{"compound": "IrLa2Te", "space_group": "R-3m, no. 166", "method": "HSE03", "electronic density of states near the Fermi level (within about 0.2 eV) [states/eV per atom]": 0.621, "average Fermi velocity [10⁵ m/s]": 4.222, "polycrystalline shear modulus in the Voigt-Reuss-Hill approximation [GPa]": 30.45, "Hill-averaged Young's modulus [GPa]": 79.27, "C11 [GPa]": 106.5, "C12 [GPa]": 43.21}
{"compound": "NiPtSi", "space_group": "P3m1, no. 156", "system": "ε_[1-100] = +2.4%, uniaxial", "method": "r2SCAN", "electronic density of states near the Fermi level (within about 0.2 eV) [states/eV per atom]": 0.380, "free-carrier plasma energy averaged over all directions [eV]": 5.374, "direction-averaged resistivity scaling figure of merit (ρ0λ) [10⁻¹⁶ Ω m²]": 11.40, "energy difference ΔE with respect to the unstrained lattice [meV atom⁻¹]": 4.359, "applied uniaxial stress (σ > 0 for tension) [GPa]": 4.294}
{"compound": "In2Pt2B", "space_group": "Immm, no. 71", "method": "HSE06", "electronic density of states near the Fermi level (within about 0.2 eV) [states/eV per atom]": 0.250}
{"compound": "LaCa2S3", "space_group": "P-3m1, no. 164", "method": "r2SCAN", "electronic density of states near the Fermi level (within about 0.2 eV) [states/eV per atom]": 0.273}
{"compound": "C15 Cr2Nb", "system": "[001] axis strained by +1.6%, remaining dimensions unchanged", "method": "MS-B86bl", "electronic density of states near the Fermi level (within about 0.2 eV) [states/eV per atom]": 1.073, "energy difference ΔE with respect to the unstrained lattice [meV atom⁻¹]": 2.763, "applied uniaxial stress (σ > 0 for tension) [GPa]": 4.392}
{"compound": "LuMg3", "space_group": "Fm-3m, no. 225", "method": "HSE06", "electronic density of states near the Fermi level (within about 0.2 eV) [states/eV per atom]": 0.396, "average Fermi velocity [10⁵ m/s]": 8.662}
{"compound": "W2GaCuO6", "space_group": "R3, no. 146", "system": "+1.6% biaxial (0001) strain at constant perpendicular cell length", "method": "AM05", "electronic density of states near the Fermi level (within about 0.2 eV) [states/eV per atom]": 0.533}
{"compound": "In2La4CaSrN2", "space_group": "I4/mmm, no. 139", "system": "ε_[110] = +2.4%, uniaxial", "method": "r²SCAN+SOC", "electronic density of states near the Fermi level (within about 0.2 eV) [states/eV per atom]": 0.383, "energy difference ΔE with respect to the unstrained lattice [meV atom⁻¹]": 4.646, "applied uniaxial stress (σ > 0 for tension) [GPa]": 2.285}
{"compound": "NiRuSrSi2", "space_group": "I-4m2, no. 119", "method": "PBEsol", "electronic density of states near the Fermi level (within about 0.2 eV) [states/eV per atom]": 0.392, "polycrystalline shear modulus in the Voigt-Reuss-Hill approximation [GPa]": 70.91, "Hill-averaged Young's modulus [GPa]": 171.3, "C11 [GPa]": 214.7, "C12 [GPa]": 86.80, "C13 [GPa]": 60.65}
{"compound": "TiTaSi2", "space_group": "Pmc21", "method": "HSE06", "electronic density of states near the Fermi level (within about 0.2 eV) [states/eV per atom]": 0.395}
{"compound": "Zr2CS (zirconium carbosulfide)", "space_group": "R3m, no. 160", "method": "LDA", "remark": "doubtful: the average over energy may be far from the value at the Fermi level itself, and can even change the other way", "electronic density of states near the Fermi level (within about 0.2 eV) [states/eV per atom]": 0.113}
{"compound": "Ni2TiTaGe4", "space_group": "P4mm, no. 99", "system": "at p = 10 GPa", "method": "HSE12s", "electronic density of states near the Fermi level (within about 0.2 eV) [states/eV per atom]": 0.229, "near-EF spin polarization [%]": -22.01, "largest local magnetic moment (spin contribution) [μ_B]": 0.751}